Calculated properties

| compound | symmetry | case | method | remark | substitution energy [eV] |
|---|---|---|---|---|---|
| rhombohedral Zr2PS2 | R-3m, no. 166 | iodine dopant on a sulfur site (I_S), 1-in-14 replacement | r2SCAN+SOC | doubtful: it includes the strain energy of another functional's geometry | 0.58 |